formula & symmetry & method & result \\
\hline
tetragonal Ti$_{5}$Co$_{4}$Ag & P4/mmm & r²SCAN & mean Bader charge on titanium atoms 1.27 e; mean Bader charge on cobalt atoms -1.34 e; mean Bader charge on silver atoms -0.98 e \\
rhombohedral AgNO$_{3}$ & R3m & r²SCAN & mean Bader charge on silver atoms 0.80 e; mean Bader charge on nitrogen atoms 0.87 e; mean Bader charge on oxygen atoms -0.56 e \\
triclinic CaV$_{2}$F$_{12}$ & P$\bar{1}$ & r2SCAN+rVV10 & mean Bader charge on calcium atoms 1.72 e; mean Bader charge on vanadium atoms 2.63 e; mean Bader charge on fluorine atoms -0.58 e \\
Cu3AlSe4 & I-42m & r²SCAN & mean Bader charge on copper atoms 0.49 e; mean Bader charge on aluminum atoms 2.19 e; mean Bader charge on selenium atoms -0.92 e \\
hexagonal Sc$_{4}$AuInC$_{2}$ & P$\bar{6}$m2 & r²SCAN & mean Bader charge on scandium atoms 1.66 e; mean Bader charge on gold atoms -1.12 e; mean Bader charge on indium atoms -1.08 e; mean Bader charge on carbon atoms -2.22 e \\
hexagonal SrO & P6$_{3}$/mmc & r²SCAN & mean Bader charge on strontium atoms 1.52 e; mean Bader charge on oxygen atoms -1.52 e \\
monoclinic Ag$_{3}$Ni$_{3}$PtO$_{8}$ & C2/m & r2SCAN+U & mean Bader charge on silver atoms 0.61 e; mean Bader charge on nickel atoms 1.42 e; mean Bader charge on platinum atoms 1.68 e; mean Bader charge on oxygen atoms -0.97 e \\
Sc7V9O24 & P1 & r2SCAN+U & mean Bader charge on scandium atoms 2.09 e; mean Bader charge on vanadium atoms 1.95 e; mean Bader charge on oxygen atoms -1.34 e \\
rhombohedral MgMnPt$_{4}$Al$_{2}$ & R$\bar{3}$m & r²SCAN & mean Bader charge on magnesium atoms 1.64 e; mean Bader charge on manganese atoms 1.03 e; mean Bader charge on platinum atoms -1.71 e; mean Bader charge on aluminum atoms 2.08 e \\
rhombohedral PdAu$_{8}$Al$_{6}$ & R$\bar{3}$ & r²SCAN & mean Bader charge on palladium atoms -1.23 e; mean Bader charge on gold atoms -1.29 e; mean Bader charge on aluminum atoms 1.93 e \\
Ag3OsBr2F6 & C2/m & r²SCAN & mean Bader charge on silver atoms 0.62 e; mean Bader charge on osmium atoms 2.72 e; mean Bader charge on bromine atoms -0.42 e; mean Bader charge on fluorine atoms -0.62 e \\
KCdSbCl6 & P312 & r2SCAN+rVV10 & mean Bader charge on potassium atoms 0.87 e; mean Bader charge on cadmium atoms 1.23 e; mean Bader charge on antimony atoms 1.71 e; mean Bader charge on chlorine atoms -0.64 e \\
CuAu2F12 & C2/c & r2SCAN+U & mean Bader charge on copper atoms 1.52 e; mean Bader charge on gold atoms 2.21 e; mean Bader charge on fluorine atoms -0.49 e \\
cubic YbBe$_{13}$ & Fm$\bar{3}$c & r²SCAN & mean Bader charge on ytterbium atoms 1.39 e; mean Bader charge on beryllium atoms -0.11 e \\
orthorhombic Li$_{2}$CoSi$_{2}$O$_{6}$ & Fdd2 & r2SCAN+U & mean Bader charge on lithium atoms 0.90 e; mean Bader charge on cobalt atoms 1.37 e; mean Bader charge on silicon atoms 3.32 e; mean Bader charge on oxygen atoms -1.63 e \\
monoclinic LaSiTe$_{3}$ & P2$_{1}$/c & r2SCAN+rVV10 & mean Bader charge on lanthanum atoms 1.76 e; mean Bader charge on silicon atoms 0.73 e; mean Bader charge on tellurium atoms -0.83 e \\